r2SCAN+rVV10 gives a (110)-oriented surface of Ba7 Bi3 [I4/mmm] a work function φ of 2.14 eV.

DFT (r2SCAN) predicts that Pd2 Y1 [I4/mmm] has a shear modulus G of 23 GPa and a Young's modulus of elasticity of 66 GPa.

r2SCANh gives Hf1 O32 Rb32 Ti7 [P1] a computed E<sub>g</sub> of 4.15 eV.

DFT (r2SCAN) predicts that Li4Cd2P2Se [P-3m1] has a formation energy per atom of -0.82 eV atom⁻¹.

r2SCAN+rVV10 gives a (20-1)-oriented surface of Ag1 Hg2 In1 S4 [Cm] a specific surface energy of 0.37 J/m².

DFT (r2SCAN) predicts that a (110)-oriented surface of Al1 Co6 Ti1 [Fm-3m] has a work function φ of 4.43 eV.

r2SCAN+rVV10 predicts that CdSc<sub>2</sub>S<sub>4</sub> thiospinel has a bulk modulus B of 79 GPa.

r2SCANh gives CaY7Mn7ThO24 [P1] a density of 5.91 g cm⁻³ and an E<sub>hull</sub> (compound itself excluded from the hull) of 48 meV atom⁻¹.

r2SCAN+rVV10 gives Cu2 Ge1 K1 Se4 [I-42m] (remark: the magnetic order is undecided) a magnetic moment per atom of 0.04 μB per atom.

DFT (r2SCAN) gives N5 Ti4 [P-4m2] a density of 4.42 g cm⁻³, an E<sub>hull</sub> (compound itself excluded from the hull) of 93 meV atom⁻¹, a crystal binding energy relative to isolated atoms of 6.42 eV atom⁻¹ and an electronic DOS g(E<sub>F</sub>) of 0.21 per eV per atom.

a learned potential, on slabs that it relaxed and DFT didn't predicts that Ag1 Cu2 Sb1 Se4 [I-42m] has a Wulff-averaged surface energy from slabs optimized by a machine learning interatomic potential without DFT relaxation of 0.44 J/m², a fractional contribution of the dominant facet family to the Wulff surface area, using MLFF-relaxed rather than DFT-relaxed slabs of 55 %, an equilibrium morphology flatness from MLFF-optimised slabs without DFT re-optimisation of 1.21, an equilibrium crystal shape (ECS) elongation from MLFF-relaxed slabs without DFT relaxation of 1 and a sphericity of the equilibrium crystal shape from slabs relaxed with a machine-learning potential rather than DFT of 0.93.

DFT (r2SCAN) predicts that Fe2 Li2 Mg1 N10 Ti5 [Cm] has a formation energy per atom of -1.23 eV atom⁻¹.

DFT (PBEsol) predicts that Ir3 Os3 W2 [P2<sub>1</sub>/m] has a magnetic moment per atom of 0.00 μB per atom.

DFT (r2SCAN) predicts that Si4O7S2 [C2] has a density of 2.24 g cm⁻³ and an E<sub>hull</sub> (compound itself excluded from the hull) of 55 meV atom⁻¹.

DFT (r2SCAN) predicts that a (0001)-oriented surface of Rh1 Sc1 Te1 [P6<sub>3</sub>mc] has a specific surface energy of 0.91 J/m².

DFT (r2SCAN) gives C3 Mg2 N7 Sc2 Zr6 [Cmmm] an E<sub>hull</sub> (compound itself excluded from the hull) of 33 meV atom⁻¹ and a crystal binding energy relative to isolated atoms of 6.67 eV atom⁻¹.

DFT (r2SCAN) gives Al4 N12 Re1 W5 [Amm2] a shear modulus G of 206 GPa and a Young's modulus of elasticity of 502 GPa.

PBE0 gives Na4TiO4 [Cmcm] a computed E<sub>g</sub> of 5.58 eV.

r2SCAN+rVV10 gives LiBiO2(OH)2 [P21/c] a bulk modulus B of 70 GPa.

DFT (r2SCAN) gives Pr1 Pt4 Tl1 [I4/mmm] (remark: 4f moments left out) a magnetic moment per atom of 0.00 μB per atom.

r2SCAN+rVV10 predicts that Na1 O7 P2 Rh1 [P2<sub>1</sub>/c] has a volume of 11.4 Å³/atom.

hybrid DFT (HSE06) predicts that Cs2 Li2 S1 Se1 [C2/m] has a formation energy per atom of -1.12 eV atom⁻¹.

r2SCAN+U predicts that Bi3 Lu1 O6 [P-1] has a density of 8.71 g cm⁻³ and an E<sub>hull</sub> (compound itself excluded from the hull) of 64 meV atom⁻¹.

r2SCAN+D4 predicts that In2 Se7 [P2<sub>1</sub>/c] has a magnetic moment per atom of 0.00 μB per atom.